When the neutral Pb vacancy (next to 3 Se and 3 Te) in rhombohedral Pb<sub>8</sub>SSe<sub>3</sub>Te<sub>4</sub> (space group R-3m, #166) (32-atom simulation cell) is calculated with DFT-HSE06, the calculated widest gap near the Fermi level is 0.907 eV and the calculated gap between filled and empty levels is 0.000 eV.
When triclinic NiCO<sub>5</sub> (space group P1, #1) is calculated with DD-r2SCANH (remark: doubtful: a missing or small moment may come from starting with too little spin, or none), the calculated widest gap near the Fermi level is 2.722 eV and the calculated gap between filled and empty levels is 2.722 eV.